Simulation summary

## Hg₂Cd₄Se₅Te in P3m1
SCAN results
remark: doubtful: it includes the strain energy of another functional's geometry
E_form: -0.50 eV per atom

## YScIn₂N₄ in P2/m
LDA results
remark: doubtful: it includes the strain energy of another functional's geometry
E_form: -1.09 eV per atom

## GeSi₂C₃ in Imm2
rSCAN results
remark: doubtful: it includes the strain energy of another functional's geometry
E_form: 0.50 eV per atom

## Cs₂LiAsBr₆ in P4/mmm
revPBE+D3(BJ) results
E_form: -1.43 eV per atom

## CoGe (cobalt monogermanide) in F-43m
PBEsol results
E_form: 0.51 eV per atom

## CoIr2NiAl4 in I4mm
PBEsol results
E_form: -0.78 eV per atom

## Ge₂SbInS₅ in P3m1
rVV10 results
E_form: -0.46 eV per atom

## AlB₃N₄ in P-6m2
rev-vdW-DF2 results
E_form: -0.68 eV per atom

## ordered GeZr₀.₅Ti₀.₅O₃ in P4mm
LAK results
remark: doubtful: it includes the strain energy of another functional's geometry
E_form: -2.42 eV per atom

## 3R-MoSSe
optB88-vdW results
E_form: -0.85 eV per atom

## Zn3ScGaO6 in R3m
SevenNet-l3i5+D3(BJ) (machine-learned potential) results
E_form: -1.94 eV per atom

## MnAu in R-3m
PBEsol results
remark: not the ground state
E_form: 0.25 eV per atom

## NaNiGeO₄ in P2₁2₁2₁
PBE+U results
E_form: -1.63 eV per atom

## K₂La₂Mn₃O₁₀ in I4/mmm
PBE+U results
E_form: -2.49 eV per atom

## ordered Hf₀.₅Zr₀.₅O₂ in P-4m2
r2SCAN results
remark: doubtful: it includes the strain energy of another functional's geometry
E_form: -3.82 eV per atom

## ordered Ge₀.₄Sn₀.₆SSe in P3m1
RPBE results
remark: doubtful: it includes the strain energy of another functional's geometry
E_form: -0.15 eV per atom

## RuVCN in P6₃mc
r2SCAN results
E_form: -0.19 eV per atom

## InGaZnO₄ (indium gallium zinc oxide) in R3m
MACE-MPA-0+D3(BJ) (machine-learned potential) results
E_form: -1.85 eV per atom

## P2TeSe in R-3m
PBEsol results
E_form: 0.21 eV per atom

## Mg3ZnSi4N8 in P1
MACE-MPA-0+D3(BJ) (machine-learned potential) results
E_form: -1.26 eV per atom

## Ba₂RuTaO₆ in P4/mmm
RPBE results
remark: doubtful: it includes the strain energy of another functional's geometry
E_form: -2.20 eV per atom

## L10 iron palladium
SevenNet-0 (machine-learned potential) results
E_form: -0.07 eV per atom

## MgSnAs₂ in P3m1
SCAN results
E_form: -0.30 eV per atom

## ordered Hf₀.₂₅Zr₀.₅Ti₀.₂₅N in Pmm2
PET-OMat-S (machine-learned potential) results
E_form: -1.72 eV per atom